Computed values

## WZn2O4 [C2/c], at a temperature of 300 K
r2SCAN+U results
κ_lat: 1.6 W/(m K)
isotopically pure κph: 1.6 W/(m K)
lattice thermal conductivity at a grain size of 100 nm: 1.4 W/(m K)
thermal diffusivity due to phonons: 0.67 mm²/s
constant-volume volumetric heat capacity ρc_v: 2.44 MJ/(m³ K)
anharmonic phonon linewidth as a percentage of phonon frequency (weighted by heat capacity): 7.4

## K3Ta3O12B2 [P-62m]
DFT-HSE06 results
optical dielectric constant: 3.64
n: 1.91
birefringence: 0.045
sub-gap reflectivity R: 0.097
electronic contribution to the polarizability: 29.3 Å³ per formula unit

## ZnAgTlF6 [P-31c]
DFT-r2SCAN results
√⟨u_c²⟩ of Tl at 298 K: 0.177 Å
√⟨u_⊥c²⟩ of Tl at 298 K: 0.116 Å
√⟨u_c²⟩ of Ag at 298 K: 0.136 Å
√⟨u_⊥c²⟩ of Ag at 298 K: 0.144 Å
√⟨u_c²⟩ of Zn at 298 K: 0.158 Å
√⟨u_⊥c²⟩ of Zn at 298 K: 0.119 Å

## Sr3Te4O11 [P-1], valence-band holes
HSE06 with spin–orbit coupling results
thermoelectric power at 300 K and a carrier density of 1e+18 cm⁻³: 704 uV/K
thermoelectric power at 300 K and a carrier density of 1e+19 cm⁻³: 506 uV/K
thermoelectric power at 300 K and a carrier density of 1e+20 cm⁻³: 310 uV/K
thermoelectric power at 300 K and a carrier density of 1e+21 cm⁻³: 125 uV/K